PBEsol predicts that orthorhombic ordered In0.25Al0.75As (Pmm2) has a shear modulus (Hill average) of 35.78 GPa, a Young's modulus (Hill average) of 91.30 GPa, a Poisson's ratio (Hill average) of 0.276, a Vickers hardness (empirical estimate) of 5.403 GPa, a longitudinal speed of sound in a polycrystal of 5.205 km/s and a transverse speed of sound in a polycrystal of 2.896 km/s.
HSE06 gives orthorhombic PbSbO2I (Cmcm) a shear modulus (Hill average) of 23.44 GPa, a Young's modulus (Hill average) of 59.80 GPa, a Poisson's ratio (Hill average) of 0.276, a longitudinal speed of sound in a polycrystal of 3.218 km/s, a transverse speed of sound in a polycrystal of 1.791 km/s and an elastic Debye temperature of 211.4 K.
PET-MAD-S 1.6 (machine-learned potential) predicts that hexagonal KBaBi intermetallic (P63/mmc) has a shear modulus (Hill average) of 13.74 GPa, a Young's modulus (Hill average) of 33.89 GPa, an elastic constant C11 of 39.75 GPa, an elastic constant C12 of 20.68 GPa, an elastic constant C13 of 7.47 GPa and an elastic constant C33 of 41.06 GPa.
SevenNet-0 (machine-learned potential) gives monoclinic Rh3CoRu4 intermetallic (P2/m) a shear modulus (Hill average) of 48.30 GPa, a Young's modulus (Hill average) of 136.5 GPa, a highest zone-centre vibration of the computed cell of 225.3 cm⁻¹, an energy of mixing from Rh3Co5 and Rh3Ru5 in the P2/m structure of 29.91 meV/atom, a Poisson's ratio (Hill average) of 0.413 and a longitudinal speed of sound in a polycrystal of 5.273 km/s.
PET-OMAD-S (machine-learned potential) predicts that rhombohedral NaSrPb3B3N6 (R-3m) has a shear modulus (Hill average) of 59.06 GPa, a Young's modulus (Hill average) of 142.5 GPa, a highest zone-centre vibration of the computed cell of 1650 cm⁻¹, a Poisson's ratio (Hill average) of 0.206, a longitudinal speed of sound in a polycrystal of 4.886 km/s and a transverse speed of sound in a polycrystal of 2.973 km/s.
MACE-MPA-0 (machine-learned potential) gives trigonal Be3Zn2CdSe3Te3 (P31m) a shear modulus (Hill average) of 28.52 GPa, a Young's modulus (Hill average) of 73.49 GPa, a highest zone-centre vibration of the computed cell of 477.7 cm⁻¹, an energy of mixing from BeCdSeTe and BeZnSeTe in the P3m1 structure of -1.304 meV/atom, a Poisson's ratio (Hill average) of 0.288 and a longitudinal speed of sound in a polycrystal of 4.346 km/s.
MACE-MPA-0 (machine-learned potential) gives monoclinic manganese palladium telluride (MnPdTe4) (C2/m) a shear modulus (Hill average) of 16.20 GPa, a Young's modulus (Hill average) of 42.95 GPa, a Poisson's ratio (Hill average) of 0.326, a longitudinal speed of sound in a polycrystal of 2.955 km/s, a transverse speed of sound in a polycrystal of 1.502 km/s and an elastic Debye temperature of 169.4 K.
SevenNet-0 (machine-learned potential) predicts that tetragonal magnesium scandium selenide (MgSc2Se4) (P-42m) has a shear modulus (Hill average) of 9.95 GPa, a Young's modulus (Hill average) of 26.99 GPa, an elastic constant C11 of 39.18 GPa, an elastic constant C12 of 30.34 GPa, an elastic constant C13 of 25.97 GPa and an elastic constant C33 of 38.79 GPa.
PET-OMat-S (machine-learned potential) predicts that tetragonal LaYBC2 (I4mm) has a shear modulus (Hill average) of 28.01 GPa, a Young's modulus (Hill average) of 77.11 GPa, an elastic constant C11 of 188.1 GPa, an elastic constant C12 of 82.53 GPa, an elastic constant C13 of 28.33 GPa and an elastic constant C33 of 282.2 GPa.
MACE-MPA-0 (machine-learned potential) gives tetragonal Ti8Ir2AgAu intermetallic (I4/mmm) a shear modulus (Hill average) of 65.32 GPa, a Young's modulus (Hill average) of 172.2 GPa, a highest zone-centre vibration of the computed cell of 321.8 cm⁻¹, an energy of mixing from Ti4IrAu and Ti4IrAg in the P4/mmm structure of -6.306 meV/atom, a Poisson's ratio (Hill average) of 0.318 and a longitudinal speed of sound in a polycrystal of 5.177 km/s.
SevenNet-0+D3(BJ) (machine-learned potential) gives orthorhombic BaYNO (Pca21) a shear modulus (Hill average) of 18.13 GPa, a Young's modulus (Hill average) of 49.89 GPa, a Poisson's ratio (Hill average) of 0.376, a longitudinal speed of sound in a polycrystal of 4.269 km/s, a transverse speed of sound in a polycrystal of 1.905 km/s and an elastic Debye temperature of 230.9 K.
MACE-MPA-0 (machine-learned potential) predicts that Pu2Pt (Pnma) has a shear modulus (Hill average) of 9.63 GPa, a Young's modulus (Hill average) of 27.66 GPa, a Poisson's ratio (Hill average) of 0.436, a longitudinal speed of sound in a polycrystal of 2.360 km/s, a transverse speed of sound in a polycrystal of 0.793 km/s and an elastic Debye temperature of 92.21 K.